DFT results

We ran PBEsol+D3 on Te2Se [Pnnm] (remark: doubtful: it includes the strain energy of another functional's geometry) and found that its structural energy difference relative to the R3m form is 88.44 meV per atom.